DFT results

reaction Rh(acac)3* + H* → Rh(acac)2* + Hacac* on Al/Rh-terminated RhAl(110), Hacac: acetylacetone (enol), acac: acetylacetonate by harmonic transition-state theory on RPBE//rev-vdW-DF2 (remark: a lower path, on which other bonds change too, may exist; only an estimate, as no saddle converged) → log10(kf/s⁻¹) at 200 °C, per site at unit coverages 4.1, log10(kf/s⁻¹) at 300 °C, per site at unit coverages 5.8, log10(kf/s⁻¹) at 400 °C, per site at unit coverages 7.0, log10 of the reverse reaction rate per site in s⁻¹ at unit coverages and 300 °C 6.9
reaction Ni(dmap)2(g) + 2 SiH4(g) → NiSi2(s) + CH3N(CH3)CH2C(CH3)O(g) + CH3CHCH2(g) + CH3NCH2(g) + 4 H2(g) + H2O(g), dmap: 1-dimethylamino-2-propoxide by ωB97M(2) with measured sublimation enthalpies and rev-vdW-DF2's formation energy of the solid (remark: the same calculation in ωB97M-V missed its lab check) → 298 K reaction enthalpy 0.70 eV